{"compound": "orthorhombic Cs₂BiVO₆", "space_group": "Pnma", "system": "temperature: 300", "method": "r²SCAN", "fractional four-phonon contribution to the inverse lifetime of heat-carrying phonons at 300 K from Boltzmann transport theory at the r2SCAN level [%]": 17.0, "cutoff MFP giving half of the total lattice thermal conductivity at 300 K by the BTE with the r2SCAN meta-GGA [nm]": 3.5}
{"compound": "tetragonal ZnCoS₂", "space_group": "I4̄2d", "system": "temperature: 300", "method": "r²SCAN", "fractional four-phonon contribution to the inverse lifetime of heat-carrying phonons at 300 K from Boltzmann transport theory at the r2SCAN level [%]": 16.8, "cutoff MFP giving half of the total lattice thermal conductivity at 300 K by the BTE with the r2SCAN meta-GGA [nm]": 345.6}
{"compound": "KAlO2", "space_group": "Pbca", "system": "temperature: 300", "method": "r2SCAN+rVV10", "fractional four-phonon contribution to the inverse lifetime of heat-carrying phonons at 300 K from Boltzmann transport theory at the r2SCAN level [%]": 21.0, "cutoff MFP giving half of the total lattice thermal conductivity at 300 K by the BTE with the r2SCAN meta-GGA [nm]": 1.7}
{"compound": "monoclinic Mg₂Mn₃O₈", "space_group": "C2/m", "system": "temperature: 300", "method": "r²SCAN", "fractional four-phonon contribution to the inverse lifetime of heat-carrying phonons at 300 K from Boltzmann transport theory at the r2SCAN level [%]": 5.0, "cutoff MFP giving half of the total lattice thermal conductivity at 300 K by the BTE with the r2SCAN meta-GGA [nm]": 53.3}
{"compound": "tetragonal CsMnBi", "space_group": "P4/nmm", "system": "temperature: 300", "method": "r2SCAN+rVV10", "fractional four-phonon contribution to the inverse lifetime of heat-carrying phonons at 300 K from Boltzmann transport theory at the r2SCAN level [%]": 16.3, "cutoff MFP giving half of the total lattice thermal conductivity at 300 K by the BTE with the r2SCAN meta-GGA [nm]": 22.4}
{"compound": "triclinic AlCrP₂O₂N₄", "space_group": "P1̄", "system": "temperature: 300, grain: 20", "method": "r²SCAN", "fractional four-phonon contribution to the inverse lifetime of heat-carrying phonons at 300 K from Boltzmann transport theory at the r2SCAN level [%]": 1.9, "cutoff MFP giving half of the total lattice thermal conductivity at 300 K by the BTE with the r2SCAN meta-GGA [nm]": 149.7}
{"compound": "monoclinic Cu₂Be₁₃Te₁₄", "space_group": "Pm", "system": "temperature: 300", "method": "r2SCAN+rVV10", "fractional four-phonon contribution to the inverse lifetime of heat-carrying phonons at 300 K from Boltzmann transport theory at the r2SCAN level [%]": 15.0, "cutoff MFP giving half of the total lattice thermal conductivity at 300 K by the BTE with the r2SCAN meta-GGA [nm]": 44.1}
{"compound": "rhombohedral Cr₂ZrVO₆", "space_group": "R3", "system": "temperature: 300", "method": "r²SCAN", "fractional four-phonon contribution to the inverse lifetime of heat-carrying phonons at 300 K from Boltzmann transport theory at the r2SCAN level [%]": 2.2, "cutoff MFP giving half of the total lattice thermal conductivity at 300 K by the BTE with the r2SCAN meta-GGA [nm]": 94.6}
{"compound": "rhombohedral Mg₃VS₄", "space_group": "R3̄m", "system": "temperature: 300", "method": "r2SCAN+rVV10", "fractional four-phonon contribution to the inverse lifetime of heat-carrying phonons at 300 K from Boltzmann transport theory at the r2SCAN level [%]": 14.0, "cutoff MFP giving half of the total lattice thermal conductivity at 300 K by the BTE with the r2SCAN meta-GGA [nm]": 16.1}
{"compound": "triclinic Cu₂GeO₃", "space_group": "P1̄", "system": "temperature: 300", "method": "r²SCAN", "fractional four-phonon contribution to the inverse lifetime of heat-carrying phonons at 300 K from Boltzmann transport theory at the r2SCAN level [%]": 17.5, "cutoff MFP giving half of the total lattice thermal conductivity at 300 K by the BTE with the r2SCAN meta-GGA [nm]": 9.8}
{"compound": "tetragonal Li₂NiSi₂", "space_group": "I4₁/amd", "system": "temperature: 300", "method": "r²SCAN", "fractional four-phonon contribution to the inverse lifetime of heat-carrying phonons at 300 K from Boltzmann transport theory at the r2SCAN level [%]": 3.8, "cutoff MFP giving half of the total lattice thermal conductivity at 300 K by the BTE with the r2SCAN meta-GGA [nm]": 30.4}
{"compound": "trigonal Na₂Cd₃SnO₆", "space_group": "P3₁12", "system": "temperature: 300", "method": "r²SCAN", "fractional four-phonon contribution to the inverse lifetime of heat-carrying phonons at 300 K from Boltzmann transport theory at the r2SCAN level [%]": 14.8, "cutoff MFP giving half of the total lattice thermal conductivity at 300 K by the BTE with the r2SCAN meta-GGA [nm]": 23.2}
{"compound": "orthorhombic MnGeO₄", "space_group": "Cmmm", "system": "temperature: 300", "method": "r²SCAN", "fractional four-phonon contribution to the inverse lifetime of heat-carrying phonons at 300 K from Boltzmann transport theory at the r2SCAN level [%]": 3.7, "cutoff MFP giving half of the total lattice thermal conductivity at 300 K by the BTE with the r2SCAN meta-GGA [nm]": 73.6}
{"compound": "LuV(BO3)2", "space_group": "R-3", "system": "temperature: 300", "method": "r²SCAN", "fractional four-phonon contribution to the inverse lifetime of heat-carrying phonons at 300 K from Boltzmann transport theory at the r2SCAN level [%]": 3.8, "cutoff MFP giving half of the total lattice thermal conductivity at 300 K by the BTE with the r2SCAN meta-GGA [nm]": 67.8}
{"compound": "rhombohedral GdLu₃O₆", "space_group": "R3", "system": "temperature: 300", "method": "r²SCAN", "fractional four-phonon contribution to the inverse lifetime of heat-carrying phonons at 300 K from Boltzmann transport theory at the r2SCAN level [%]": 3.0, "cutoff MFP giving half of the total lattice thermal conductivity at 300 K by the BTE with the r2SCAN meta-GGA [nm]": 114.1}
{"compound": "monoclinic SrLu₃AlSiO₉", "space_group": "P2₁/c", "system": "temperature: 300", "method": "r²SCAN", "fractional four-phonon contribution to the inverse lifetime of heat-carrying phonons at 300 K from Boltzmann transport theory at the r2SCAN level [%]": 16.0, "cutoff MFP giving half of the total lattice thermal conductivity at 300 K by the BTE with the r2SCAN meta-GGA [nm]": 32.5}
{"compound": "trigonal CeHfSbO₆", "space_group": "P312", "system": "temperature: 300", "method": "r²SCAN", "fractional four-phonon contribution to the inverse lifetime of heat-carrying phonons at 300 K from Boltzmann transport theory at the r2SCAN level [%]": 4.1, "cutoff MFP giving half of the total lattice thermal conductivity at 300 K by the BTE with the r2SCAN meta-GGA [nm]": 42.0}
{"compound": "rhombohedral Fe(OH)F", "space_group": "R3m", "system": "temperature: 300", "method": "r2SCAN+rVV10", "fractional four-phonon contribution to the inverse lifetime of heat-carrying phonons at 300 K from Boltzmann transport theory at the r2SCAN level [%]": 18.1, "cutoff MFP giving half of the total lattice thermal conductivity at 300 K by the BTE with the r2SCAN meta-GGA [nm]": 12.7}
{"compound": "cubic Os₂TaAl", "space_group": "Fm3̄m", "system": "temperature: 300", "method": "r²SCAN", "fractional four-phonon contribution to the inverse lifetime of heat-carrying phonons at 300 K from Boltzmann transport theory at the r2SCAN level [%]": 5.1, "cutoff MFP giving half of the total lattice thermal conductivity at 300 K by the BTE with the r2SCAN meta-GGA [nm]": 117.3}
{"compound": "trigonal NaLa₂Ga₃GeAs₄O₂", "space_group": "P3m1", "system": "temperature: 300", "method": "r²SCAN", "fractional four-phonon contribution to the inverse lifetime of heat-carrying phonons at 300 K from Boltzmann transport theory at the r2SCAN level [%]": 8.2, "cutoff MFP giving half of the total lattice thermal conductivity at 300 K by the BTE with the r2SCAN meta-GGA [nm]": 28.3}
{"compound": "La3BiO3", "space_group": "C2/c", "system": "temperature: 300", "method": "r²SCAN", "fractional four-phonon contribution to the inverse lifetime of heat-carrying phonons at 300 K from Boltzmann transport theory at the r2SCAN level [%]": 4.5, "cutoff MFP giving half of the total lattice thermal conductivity at 300 K by the BTE with the r2SCAN meta-GGA [nm]": 54.2}
{"compound": "triclinic Ru₄Os₅Ga₃Al₃Si₉", "space_group": "P1̄", "system": "temperature: 300", "method": "r²SCAN", "fractional four-phonon contribution to the inverse lifetime of heat-carrying phonons at 300 K from Boltzmann transport theory at the r2SCAN level [%]": 6.7, "cutoff MFP giving half of the total lattice thermal conductivity at 300 K by the BTE with the r2SCAN meta-GGA [nm]": 70.2}
{"compound": "tetragonal CoFeSe₂", "space_group": "P4̄m2", "system": "temperature: 300", "method": "r²SCAN", "fractional four-phonon contribution to the inverse lifetime of heat-carrying phonons at 300 K from Boltzmann transport theory at the r2SCAN level [%]": 19.9, "cutoff MFP giving half of the total lattice thermal conductivity at 300 K by the BTE with the r2SCAN meta-GGA [nm]": 142.9}
{"compound": "NiZr(BO3)2", "space_group": "R-3", "system": "temperature: 300", "method": "r²SCAN", "fractional four-phonon contribution to the inverse lifetime of heat-carrying phonons at 300 K from Boltzmann transport theory at the r2SCAN level [%]": 3.4, "cutoff MFP giving half of the total lattice thermal conductivity at 300 K by the BTE with the r2SCAN meta-GGA [nm]": 38.1, "phonon thermal conductivity divided by linear expansion coefficient at 300 K from r2SCAN [MW/m]": 1.59}